DFT results

Crystal	Space group	Case	Theory	Result
HfTiC2	R-3m	P substituting for C, 1 in 14	DFT (PBE)	density of states N(E) averaged over approximately E<sub>F</sub> ± 0.4 eV 0.178 states/eV per atom
Ru3IrO8	P2/m	-	DFT (r2SCAN)	density of states N(E) averaged over approximately E<sub>F</sub> ± 0.4 eV 0.479 states/eV per atom
W	Im-3m, no. 229	neutral W interstitial (W<sub>i</sub>), 32-atom supercell	DFT (PBE)	density of states N(E) averaged over approximately E<sub>F</sub> ± 0.4 eV 0.547 states/eV per atom
Ge<sub>7</sub>C	P-43m, no. 215	-	DFT (PBE)	density of states N(E) averaged over approximately E<sub>F</sub> ± 0.4 eV 0.130 states/eV per atom; alloy formation energy referenced to the Fd-3m phases of carbon and germanium 304.0 meV per atom
AlB2-type NbB2	P6/mmm	-	DFT (LDA)	density of states N(E) averaged over approximately E<sub>F</sub> ± 0.4 eV 0.333 states/eV per atom
Ti<sub>4</sub>MoWNi<sub>2</sub>Si<sub>8</sub>	Cm, no. 8	-	DFT (PBE)	density of states N(E) averaged over approximately E<sub>F</sub> ± 0.4 eV 0.464 states/eV per atom; alloy formation enthalpy from the Pm parent compounds Ti<sub>2</sub>MoNiSi<sub>4</sub> and Ti<sub>2</sub>WNiSi<sub>4</sub> -0.284 meV per atom
In<sub>2</sub>GaTe<sub>2</sub>S<sub>2</sub>	Pm, no. 6	-	DFT (r2SCAN)	density of states N(E) averaged over approximately E<sub>F</sub> ± 0.4 eV 0.249 states/eV per atom
Pd7Ga3	C2/m	-	DFT (PBE)	density of states N(E) averaged over approximately E<sub>F</sub> ± 0.4 eV 0.336 states/eV per atom
D022 NbAl3	I4/mmm	Zr substituting for Nb, 1 in 9	DFT (PBEsol)	density of states N(E) averaged over approximately E<sub>F</sub> ± 0.4 eV 0.191 states/eV per atom
PdNb<sub>2</sub>O<sub>3</sub>S<sub>3</sub>	Cm, no. 8	-	TPSS	density of states N(E) averaged over approximately E<sub>F</sub> ± 0.4 eV 0.118 states/eV per atom
Pt3PdGeSi3	Pm	under +1.5% of biaxial strain in the (100) plane (on the ordered crystal's own axes)	LAK	density of states N(E) averaged over approximately E<sub>F</sub> ± 0.4 eV 0.254 states/eV per atom
NbMoGe<sub>4</sub>	Pmc2<sub>1</sub>, no. 26	-	DFT (r2SCAN)	density of states N(E) averaged over approximately E<sub>F</sub> ± 0.4 eV 0.354 states/eV per atom
FeB-type TiB	-	neutral vacancy on the B sublattice (V<sub>B</sub>), 32-atom supercell	DFT (PBEsol)	density of states N(E) averaged over approximately E<sub>F</sub> ± 0.4 eV 0.595 states/eV per atom
PtHg<sub>2</sub>GaPb<sub>2</sub>	R-3m, no. 166	Al-for-Ga substitution (Al<sub>Ga</sub>), site fraction 1/4	DFT (r2SCAN)	density of states N(E) averaged over approximately E<sub>F</sub> ± 0.4 eV 0.351 states/eV per atom
CuSe2	Pnnm	-	DFT (PBEsol)	density of states N(E) averaged over approximately E<sub>F</sub> ± 0.4 eV 0.467 states/eV per atom
Si<sub>4</sub>C<sub>3</sub>Ge	Amm2, no. 38	B-for-C substitution (B<sub>C</sub>) (site 1 of 2), 8.33% B-doped	DFT (r2SCAN)	density of states N(E) averaged over approximately E<sub>F</sub> ± 0.4 eV 0.072 states/eV per atom